ωB97M-V//ωB97X-D3(BJ) gives electron-impact ion-pair formation from gas-phase ZrCl3(NH2) yielding ZrCl3⁺ and NH2⁻ (remark: not checked against measurements) a thermochemical threshold energy at 0 K of 11.45 eV.